1. Na3B20 [Cmmm, #65], geometry optimized at the r²SCAN level, axis convention c < a < b: r²SCAN specific Sharvin conductance, (111) plane 0.230 ×10¹⁵ S/m²
2. SnCl4 adsorption complex on an isolated two-dimensional MoS2 single layer, adsorbed without dissociation, 0.72/nm²: r2SCAN+rVV10 (remark: not checked against measurements) ΔE_ads (negative means binding) -0.42 eV
3. 4H-SiC [P63mc], vacancy of Si next to interstitial H, 4H polytype, charge -2, spin 1/2, on the quasi-cubic site of Si, about C1 symmetry, nucleus: C with 4 Si at 1.88 to 1.90 Å, 2.91 Å from the atom with the most spin: HSE06 principal ¹³C hyperfine coupling constant of smallest magnitude 14.6 MHz, principal ¹³C hyperfine coupling constant of intermediate magnitude 14.8 MHz, principal ¹³C hyperfine coupling constant of largest magnitude 27.3 MHz, core-polarization contribution to the ¹³C isotropic hyperfine coupling constant -4.07 MHz
4. formation of Al(N(CH3)2)Br* and N(CH3)2* from Al(N(CH3)2)2Br* on the Al3Ta(110) slab terminated by Al atoms: harmonic transition-state theory on rev-vdW-DF2 (remark: this method missed its lab check on barriers) decadic logarithm of the forward rate coefficient in s⁻¹ at 200 °C 3.1, decadic logarithm of the forward rate coefficient in s⁻¹ at 300 °C 4.9, decadic logarithm of the forward rate coefficient in s⁻¹ at 400 °C 6.1, log₁₀(k_−1/s⁻¹), reverse step, per site with θ = 1 for each reacting adsorbate, T = 300 °C 7.1, log10 of the reactive sticking probability at 300 °C 0.0
5. 2×1 reconstruction of Si(100) with one NH2 and one H coadsorbed on each dimer and NH2 at the same end of every dimer in a row, reaction aniline → NHPh* + H* (by N-H scission, opening one of the surface's Si-Si bonds), 1.18 nm² supercell, gas pressure 10 Pa: transition-state theory on r2SCAN+rVV10 (remark: this method missed its lab check on sticking probabilities; the product can fall back, so it assumes a further step that takes 1 s; the saddle covers only part of the step) log10(net TOF / s⁻¹) at 150 °C, without competing reactions -9.0, log10(net TOF / s⁻¹) at 250 °C, without competing reactions -7.7, log10(net TOF / s⁻¹) at 350 °C, without competing reactions -8.1, log10(net TOF / s⁻¹) at 450 °C, without competing reactions -8.8
6. amorphous 1:1:2 indium-gallium-zinc oxide, O atom (bonded to 2 Ga and 1 Zn; 2.88 Å from the defect) at interstitial H (charge -1; as a hydroxyl; nearest metals Zn at 2.4 Å, Zn at 2.5 Å, Zn at 2.6 Å, In at 2.8 Å and Zn at 3.1 Å): LAK on r2SCAN geometries (remark: such values missed their lab check; a learned potential made the glass; it may ionize in a larger cell; metals trap two of the electrons, and in HSE06 such forms are almost never as stable as charge +1) ¹⁷O quadrupole coupling constant (C_Q) 4.16 MHz
7. SiGe (F-43m) at a substitutional Sn doping level of 7.3×10²⁰ cm⁻³ (Ge-site dopant fraction x = 3.12%), ordered alloy phase, periodic dopants in the neutral charge state, undoped r2SCAN lattice vectors, spin-orbit effects omitted: HSE06 on r2SCAN geometries (remark: not checked against measurements) CB group velocity divided by that of the pristine host, corrected for supercell folding and taken at the level one electron per impurity atom would reach 1, spectral weight retained by the unfolded CB at the energy that one electron per dopant would fill it to 99 %, Sn character of the conduction band at the Fermi level corresponding to one electron per dopant 1.7 %, replaced-atom character of the undoped conduction band at the energy corresponding to a filling of one electron per dopant 1.7 %
8. vacancy-compensated La-doped Hf0.5Zr0.5O2 in the antipolar Pbca structure, 6.25% La on cation sites, 1.56% V_O on O sites, in-plane cell vectors of the polar phase's (111) plane scaled by +3% biaxial strain, own orientation of lowest energy, one special quasi-random Hf15Zr15La2O63 cell: HSE06 on r2SCAN+rVV10 geometries (remark: not checked against measurements) highest occupied level relative to that of the polar Pca2_1 film, aligned at the anions -0.03 eV, ΔE_CBM vs polar Pca21 film (anion alignment) 0.31 eV
9. bare TiN(100), reaction Ru(EtCp)2 → C14H17Ru* + H* (by C-H scission, on the surface's metal atoms; Ru(EtCp)2 = bis(ethylcyclopentadienyl)ruthenium) at a full inhibitor layer of benzotriazole (bound by benzotriazole → C6H4N3* + ½ H2; 5.0 per nm²), 1.78 nm² cell, gas at 10 Pa: transition-state theory on r2SCAN+rVV10 (remark: not checked against measurements; from a constrained structure, not a true saddle; the final products' energy is unknown; with estimated vibrations) log10(net TOF / s⁻¹) at 150 °C, without competing reactions -52.0, log10(net TOF / s⁻¹) at 250 °C, without competing reactions -42.2, log10(net TOF / s⁻¹) at 350 °C, without competing reactions -35.6
10. Si3Ge (P-4m2) containing 1.5×10²¹ In atoms/cm³ in place of 4.17% of the Si atoms, ordered alloy, periodic array of neutral dopants, site beside 2 Si and 2 Ge, at the undoped r2SCAN lattice, site symmetry mm2, no spin-orbit coupling: r²SCAN (remark: not checked against measurements; another form is close in energy, and other methods may prefer it) doping-induced shift of the lowest sublevel of the split valence band edge 0.255 eV, spectral weight of the lowest VBM-derived level 43 %, shift of the second-lowest VBM sublevel (doped − undoped) 0.309 eV, spectral weight w of the second-lowest-lying state split from the VB edge 41 %
11. platinum [Fm-3m, #225], H interstitial migration, tunneling neglected: r2SCAN+rVV10 + harmonic transition-state theory on rescaled r2SCAN geometries and vibrations (remark: the same calculation in r2SCAN missed its lab check on activation energies; run without spin, though r2SCAN would give the crystal moments; rough, as the barrier is comparable to kT) log10 diffusivity (m²/s, T = 100 °C) -8.1, log10 diffusivity (m²/s, T = 400 °C) -7.6, log10 diffusivity (m²/s, T = 800 °C) -7.4, activation energy for diffusion from the Arrhenius slope at 400 °C 0.07 eV, log₁₀[D₀/(m² s⁻¹)] at 400 °C -7.1
12. reaction HI* → H* + I* on Al-terminated θ-CuAl2(001) precovered with 10.9 F per nm², 1.46 nm² surface supercell: harmonic transition-state theory on rev-vdW-DF2 (remark: this method missed its lab check on clean surfaces' barriers; the surface itself rearranges; the layer rearranges into a lower form than its reference; the layer has a lower arrangement that the search missed; counts from the reactant's rearranged layer; the top may be too high, as its layer is in a higher form than the reactant's; the search may have missed a lower arrangement of the layer; may include a further rebuilding of the surface; only an estimate, as no saddle converged) decadic logarithm of the forward rate coefficient in s⁻¹ at 200 °C 12.7, decadic logarithm of the forward rate coefficient in s⁻¹ at 300 °C 12.5, decadic logarithm of the forward rate coefficient in s⁻¹ at 400 °C 12.4
13. cyclo[C(CH2CH3)(O)CHCHCHCH] adsorbed on Co(0001): rev-vdW-DF2 adsorbate net charge from Bader charge analysis -1.11 e, work function change upon adsorption at one adsorbate per 0.85 nm² -1.19 eV, ω_max of the adsorbate (harmonic) 3077 cm⁻¹
14. gas-phase dissociative ionization e⁻ + AlMe2(OH2) → AlMe(OH2)⁺ + CH3 + 2 e⁻: CCSD(T)//ωB97X-D3(BJ) (remark: not checked against measurements) thermodynamic threshold (T = 0 K) 8.67 eV
15. amorphous In-Ga-Zn oxide (In:Ga:Zn = 10:1:1), O atom (bonded to 4 In; 2.76 Å from the defect) at an O vacancy holding two H (charge +2; as one H on metal and a hydroxyl; the missing O was bonded to 4 In; nearest metals In at 2.1 Å, In at 2.2 Å, In at 2.3 Å, In at 2.3 Å and In at 3.4 Å): r²SCAN (remark: not checked against measurements; a learned potential made the glass; without the cell's charged background, about 0.2 eV higher per unit of positive charge; with the core hole its sign may differ) O 1s BE shift (initial state only) vs. mean O BE of the defect-free film -0.07 eV, initial-state O 1s core-level shift (CLS) from the same atom's binding energy in the pristine structure 0.26 eV
16. vacuum-separated HfO2 (001) slab containing 6 cation planes and constructed from the non-centrosymmetric orthorhombic structure (space group Pca2_1), polar c axis, 26 Å² surface cell with 4 H2O adsorbed per face and 1 H⁺ moved from the P+ face to the P− face: r2SCAN+rVV10 (remark: the same calculation in HSE06 missed its lab check; some molecules are loosely bound and turn easily; sensitive to the arrangement of H; the k-mesh can miss a band edge) IP (bulk VBM, P⁺ surface) 6.62 eV, depth of the bulk valence band maximum below the vacuum level of the negative polar face 6.67 eV